First-principles data

Compound	Case	Theory	Remark	Infrared intensity (per cell, field normal to the surface) [km/mol]
α-cristobalite SiO2(101) surface with 4.9 single silanol groups per nm²	band of the rock of CH3 bonded to C (mixed with the twist of CH2 bonded to C and Mo; the higher in wavenumber of 2 such; one mode per cell) at the reacting site after the step O-MoCl4* + BEt3 → O-MoEtCl3* + BEt2Cl (earlier: MoCl5 binds at O-H and loses Cl as HCl), in-plane cell area of 1.6 nm²	rev-vdW-DF2	not checked against measurements; the product may have lower forms	0.0
bare Ru(0001)	band of the symmetric Ti-Cl stretch of Cl bonded to Ru and Ti (mixed with the Ru-Cl stretch of Cl bonded to Ru and Ti; one mode per cell) at the reacting site before the step TiCl3* → TiCl2* + Cl* (earlier: TiCl4 dissociates at its bond to Cl), 1.0 nm² cell	r²SCAN+rVV10	not checked against measurements	11
Si(100)-(2×1) with coadsorbed NH2 and H (one pair per dimer, all NH2 along one edge of the dimer row)	band of the Hf-N stretch of NH bonded to Hf and Si (one mode per cell) at the reacting site after the step N-H* + Hf(NEtMe)4 → N-Hf(NEtMe)3* + HNEtMe, in-plane cell area of 1.2 nm²	PBEsol	not checked against measurements; the product may have lower forms	2.8
amorphous InGaZnO4 surface model (OH coverage = 6.9 nm⁻²)	band of the O-H stretch of OH bonded to Al and In (one mode per cell) at the reacting site after the step O-H* + O-AlCl2* → (O)2AlCl* + HCl (earlier: AlCl3 monomer binds at O-H and loses Cl as HCl), in-plane cell area of 1.2 nm²	r²SCAN+rVV10	not checked against measurements; one small patch, and a learned potential made the glass; other bonds also changed, which the equation doesn't show; the product may have lower forms	13
β-Si3N4(0001) with 6.0 NH2 and 6.0 NH per nm²	band of the bend of NH bonded to two Si (the highest in wavenumber of 3 such; one mode per cell) at the reacting site before the step N-HfCl3* + NH3 → N-HfCl2(NH2)* + HCl (earlier: HfCl4 binds at N-H and loses Cl as HCl), 1.5 nm² cell	r²SCAN+rVV10	not checked against measurements	7.7
hydroxylated m-HfO2(-111) with 2.3 terminal and 2.3 bridging OH groups per nm²	band of the S-C stretch of CH2 bonded to C and S (one mode per cell) at the reacting site after the step OH* + EtSH → SEt* + H2O, in-plane cell area of 1.3 nm²	rev-vdW-DF2	not checked against measurements; the product may have lower forms	0.0